Within r²SCAN, Pd8Pt2Sn (space group C2/m, No. 12) is found to have a mean Bader atomic volume of palladium of 15.0 Å^3, a mean Bader atomic volume of platinum of 16.9 Å^3 and a mean Bader atomic volume of tin of 14.7 Å^3.

Cl6K2V (space group Immm, No. 71) was studied in r²SCAN+U+rVV10, where its mean Bader atomic volume of potassium equals 20.9 Å^3, its mean Bader atomic volume of vanadium equals 8.2 Å^3 and its mean Bader atomic volume of chlorine equals 28.8 Å^3.